Computed values

Calculations on Ta₃WTi₂C₆ [P3̄m1, trigonal] (+1% [112̄0] uniaxial strain) with r²SCAN yield a mean transverse strain of -0.233 %. Calculations on OsNiF6 [R-3] with MACE-MPA-0 (machine-learned potential) yield a bulk modulus of 32 GPa. Calculations on Ta₃W₃Mo₂ [Immm, orthorhombic] with HISS yield a density of states within about 0.2 eV of the Fermi level of 0.442 states/eV per atom. Calculations on Ti₃Ru₂Cu [P4/mmm, tetragonal] (uniaxial [001] strain of +2.4%, laterally clamped) with r²SCAN yield a mean distance to the nearest neighbour of 2.668 Å, a shortest distance from Ti to its first shell of neighbours of 2.659 Å and a longest distance from Ti to its first shell of neighbours of 2.694 Å. With GGA-PBEsol, we obtain for BaScSiF [P4/nmm, tetragonal] an energy of formation of -1.8 eV per atom. With DFT-LDA, we obtain for Sc2MnIr2NiAl2 [P-4m2] a net moment of 0.2 μB per atom. With GGA-PBEsol, we obtain for CeRuCr [Imma, orthorhombic] (remark: not the ground state; doubtful) an energy of formation of -0.1 eV per atom. With MS0, we obtain for NbMoCdC [P3̄m1, trigonal] an energy of formation of -0.1 eV per atom. Calculations on Ba3FeSn2O9 [P-3m1] (at 2.5 GPa) with AM05 yield a calculated band gap of 0.0 eV. With HSE, we obtain for LuAu2 [P6/mmm] (+3.6% uniaxial strain along [0001], other dimensions held) a calculated band gap of 0.0 eV. Calculations on MgGa₂SnN₄ [Pmm2, orthorhombic] with WC yield a hole mass (harmonic mean over directions) of 0.171 m_e. Calculations on WIr₂Co [I4/mmm, tetragonal] (up-up-down-down spin configuration) with MS1 yield a density of states within about 0.4 eV of the Fermi level of 0.554 states/eV per atom and a largest spin moment on one atom of 1.751 μB.